N-doped tetragonal (P42/nmc) ZrO2 with N on 3.12% of anion sites and charge-compensating O vacancies on 1.56% of O sites, in-plane lattice fixed to that of the (001)-oriented polar phase under 0% biaxial strain, own lowest-energy orientation, Zr32O61N2 supercell | r2SCAN+rVV10 | effective coordination number (ECN) of Zr: 6.4 | average bond length of Zr: 2.151 Å | effective coordination number (ECN) of O: 3.3 | average bond length of O: 2.150 Å | effective coordination number (ECN) of N: 3.8 | average bond length of N: 2.166 Å
tetragonal (P42/nmc) HfO2:V,N with V at a cation-site fraction of 3.12% and N at an anion-site fraction of 1.56%, zero stress, one Hf31VO63N special quasirandom structure (SQS) | r2SCAN+rVV10 (remark: not checked against measurements; the tetragonal cell is distorted, and is tetragonal only on average) | smallest pseudocubic lattice constant: 5.048 Å | intermediate pseudocubic lattice constant: 5.068 Å | longest pseudocubic axis: 5.197 Å
gas-phase ion-pair formation e⁻ + TiCl3(SMe) → TiCl2(SMe)⁺ (rearranged) + Cl⁻ + e⁻ | B2GP-PLYP-D3(BJ)//ωB97X-D3(BJ) (remark: not checked against measurements) | 0 K thermochemical limit for the reaction: 8.61 eV
atomic H adsorbate on Si-terminated t-MoSi2(112) with 4.8 preadsorbed Si/nm², surface cell area 1.24 nm² | rev-vdW-DF2 (remark: this method missed its lab check on clean surfaces) | E_f [reference species: H2(g)]: -0.51 eV | ΔE_ads relative to the clean surface (positive = weaker adsorption): 0.02 eV
Al3Sc in Pm-3m, H trapped at a vacancy of Al | PBEsol on rescaled r2SCAN geometries (remark: not checked against measurements) | log10 of the vacancy-to-host-atom ratio at which half of the hydrogen is trapped at 100 °C: -8.8 | log10 of the vacancy-to-host-atom ratio at which half of the hydrogen is trapped at 400 °C: -5.1 | log10 of the vacancy-to-host-atom ratio at which half of the hydrogen is trapped at 800 °C: -3.4
MoO2(HCl)(NH2)Cl adsorbate on the mixed molybdenum/nitrogen termination of beta-Mo2N(001) | rev-vdW-DF2 (remark: some starts fell apart, so it may be short-lived) | Mo–N bond length in the adsorbate: 2.18 Å | N–H bond length in the adsorbate: 1.02 Å | maximum Mo-O bond length within the adsorbate: 1.88 Å
HfO2/SiO2 on Si0.5Ge0.5(001) strained to Si, Si atom (bonded to 2 O at 1.63 Å, 1 Ge at 2.34 Å and 1 Si at 2.34 Å; 0.6 Å into the Si0.5Ge0.5 from the Si0.5Ge0.5/SiO2 interface at the channel's upper face) in a stack | HSE06 ΔSCF (remark: atoms' shifts narrowly missed their lab check; one small model of the interface; the alloy is an ordered stand-in; the frozen core made Si's shifts 12% too large in test molecules) | core-level shift (CLS) of Si 2p from its mean binding energy at interior sites of the Si0.5Ge0.5: 1.52 eV
wurtzite Al0.67Sc0.33N(0001) film sandwiched between N-terminated HfN(111) electrodes under short-circuit conditions, 8 cation layers, ordered alloy whose minority cations form zigzag chains, rocksalt HfN pseudomorphic to the film, single ferroelectric domain, abrupt junctions | r2SCAN+rVV10 (remark: not checked against measurements) | second in-plane principal strain ε2 of the electrode lattice-matched to the film (tension positive): 2.0 % | maximum in-plane principal strain applied to the electrode to match the film (positive for tension): 2.5 %
gas-phase reaction Al(N(CH3)2)2(MeCp) → Al(N(CH3)2)(CH3N)(MeCp) + CH3 | r2SCAN-D4//PBE0-D3(BJ) (remark: not checked against measurements) | molar enthalpy of reaction at 298 K: 307.5 kJ mol⁻¹
cubic SrBi3 in #221, after r2SCAN structural relaxation | r2SCAN with spin–orbit coupling (remark: without dispersion, so weakly bound layers or chains may lie too far apart) | average Fermi velocity: 8.76 ×10⁵ m/s
Rh2Si in Pnma, (110) surface, outer planes as cut: Si/Rh/Rh/Rh at depths of 0.0/0.2/0.6/0.8 Å, axes: 5.5 × 3.9 × 7.4 Å | RPBE//rev-vdW-DF2 (remark: not checked against measurements) | WF: 4.58 eV
gaseous Cu(thd)⁻, doublet, anion of: (2,2,6,6-tetramethyl-3,5-heptanedionato)copper | ωB97X-D3(BJ) | smallest copper–oxygen internuclear separation (central atom to ligand): 2.103 Å | longest Cu–O distance from the central atom to a ligand: 2.108 Å | O–Cu–O interatomic angle: 88 °
CH3N(C)CH2CH2NC on the Al/Co-terminated (110) surface of CoAl | r2SCAN+rVV10//rev-vdW-DF2 (remark: the same calculation in rev-vdW-DF2 missed its lab check; the slab's lower magnetic state isn't used) | formation energy w.r.t. CH4(g) + NH3(g) + H2(g): 5.47 eV
Al(CH3)2_ads + MoOCl3_ads → Al(CH3)2Cl_ads + MoOCl2_ads over Mo(110) | r2SCAN+rVV10//rev-vdW-DF2 (remark: this method puts whole depositions too far uphill) | reaction energy at infinite separation of the adsorbed species: 0.12 eV
otherwise Br-covered Si(001)-2×1, reaction SiH2Cl2(g) → SiH2Cl* + Cl* (dissociative adsorption) at the two atoms of one dimer (bare Si and bare Si), 2.36 nm² cell | transition-state theory on rev-vdW-DF2//r2SCAN+rVV10 (remark: r2SCAN+rVV10 missed its lab check on barriers) | log k (base 10, s⁻¹) referenced to the adsorbed state, T = 800 °C: 11.7 | log k (base 10, s⁻¹) referenced to the adsorbed state, T = 1000 °C: 11.8
W(110) with a terrace F coverage of 3.5 nm⁻², etch step *WOF3 + *F → WOF4(g) (the W is an adatom, and takes F from the terrace), 1.13 nm² surface cell | RPBE//r2SCAN+rVV10 (remark: not checked against measurements) | overall reaction energy to the desorbed products: 2.24 eV | ΔEr for forming the adsorbed products, before they desorb: 0.72 eV | desorption energy of the volatile product: 1.51 eV